Computed values

DFT (LDA) predicts that a (001)-oriented surface of Y2AgSe (Cmcm) (8.3 Å thick) has a density of states N(E) averaged over approximately E_F ± 0.2 eV of 0.753 states/eV per atom. DFT-PBEsol predicts that Ge_V in zinc orthovanadate (Cmce) (1/4 substitution) has a substitutional energy of 4.54 eV. DFT-PBEsol gives the (11-20) surface of La2Ni3Ge (P-6m2) (6.1 Å film) a density of states N(E) averaged over approximately E_F ± 0.2 eV of 1.155 states/eV per atom. DFT-PBEsol predicts that Mo_Sn in cubic tin dioxide (Pa-3) (with 6.25% molybdenum) (remark: doubtful: the moment doesn't fit the electron count, so bands are partly filled on this k-mesh) has a net spin magnetic moment per cell of 1.037 Bohr magnetons and a largest atomic spin magnetic moment of 0.652 Bohr magnetons.